Computed values

formula	symmetry	case	theory	remark	result
hexagonal GdCuGe	P6_3/mmc, no. 194	(11-20)-oriented surface, slab thickness = 8.4 Å	r2SCAN	-	density of states within about 0.2 eV of the Fermi level 0.329 states/eV per atom; spin polarisation near the Fermi level 40.90 %; largest spin moment on one atom 7.112 μB
Y2PoTe	P4/mmm	-	PBEsol	-	bulk modulus 64 GPa
monoclinic RbBr2Cl	Cm, no. 8	-	r2SCAN	-	calculated band gap 2.45 eV
orthorhombic SrCa2Te3	Immm, no. 71	(0 1 0)-oriented surface, slab thickness = 9.6 Å	SevenNet-0 (machine-learned potential)	-	surface energy 0.25 J/m²
monoclinic VNiGe	P2_1/m, no. 11	(0 0 1)-oriented surface, slab thickness = 6.7 Å	HSE06	-	density of states within about 0.2 eV of the Fermi level 0.406 states/eV per atom
LaSc5Al4	P4/mmm	-	PET-OMAD-S (machine-learned potential)	-	formation energy -0.36 eV per atom
orthorhombic TiAl2	Pmmn, no. 59	neutral titanium vacancy, supercell of 24 atoms, under aluminum-rich conditions	PBEsol	-	formation energy 1.71 eV
trigonal NbSnS3Se	P3m1, no. 156	substitutional nitrogen impurity at the sulfur site (site 6 of 6), substituted fraction x = 1/18	r2SCAN+D3(BJ)	-	lattice constant a 3.564 Å; lattice constant c 23.82 Å; mean distance from the doped site to its 3 nearest neighbours 2.010 Å; change in volume per atom -0.177 %
monoclinic Ge2ZrF8	C2/m, no. 12	-	LDA	doubtful	mean electron effective mass 1.50 electron masses
Sc3NiZn2	P4/mmm	-	HSE06	-	calculated band gap 0.00 eV
CsRhSe2	R3m	(11-20) surface, 5.8 Å film	MACE-MPA-0 (machine-learned potential)	-	surface energy 0.39 J/m²
hexagonal BaNi4Ga6	P-6m2, no. 187	-	r2SCAN	-	density of states within about 0.4 eV of the Fermi level 0.394 states/eV per atom
monoclinic ordered Cd0.5Zn0.5O	Cm, no. 8	neutral oxygen vacancy (site 7 of 8), 32-atom simulation cell, with respect to the elemental phases	r2SCAN+D3(BJ)-ATM	doubtful: it includes the strain energy of another functional's geometry	formation energy 2.60 eV
monoclinic Sc2MnC2	C2/m, no. 12	(0 0 1)-oriented surface, slab thickness = 10.8 Å	r2SCAN	-	mean distance to the nearest neighbour 1.960 Å; distance between the film's outermost nuclei 9.460 Å; shortest distance between two atoms 1.737 Å
monoclinic Hf2Nb3TiC6	C2/m, no. 12	(1 0 0)-oriented surface, slab thickness = 9.5 Å	PBEsol	-	surface energy 3.72 J/m²
Ti2Pd2AlSb	I-42d	(110) surface, 6.4 Å film	mBEEF	-	work function 4.21 eV
tetragonal MgLaCuGa2	I-4m2, no. 119	(1 0 0)-oriented surface, slab thickness = 6.4 Å	WC	doubtful: it includes the strain energy of another functional's geometry	surface energy 1.35 J/m²
tetragonal Fe5Co3Pd2	P4/mmm, no. 123	-	PBEsol	-	volume 11.9 Å³ per atom
tetragonal Nb3Ru4Al	P4/mmm, no. 123	(1 1 0)-oriented surface, slab thickness = 8.7 Å	r2SCAN	-	surface energy 2.23 J/m²
Sn2Ge3	Cm	neutral Sn-on-Ge antisite (site 2 of 6), 30-atom cell	r2SCAN	-	density of states within about 0.4 eV of the Fermi level 0.047 states/eV per atom
tetragonal Sr4Ca4Si3Ge	I4mm, no. 107	-	r2SCAN	-	bulk modulus 34 GPa
cubic HoCu2In	Fm-3m, no. 225	(1 1 0)-oriented surface, slab thickness = 4.6 Å	r2SCAN	doubtful: it includes the strain energy of another functional's geometry	surface energy 0.92 J/m²
tetragonal SrZn2P2	I4/mmm, no. 139	(1 0 1)-oriented surface, slab thickness = 11.2 Å	r2SCAN+D4	-	electron affinity 3.64 eV
tetragonal Ag5Cu4	I4/mmm, no. 139	substitutional nickel impurity at the copper site (8-fold site), x_Ni = 25%	mBEEF	-	density of states within about 0.4 eV of the Fermi level 0.396 states/eV per atom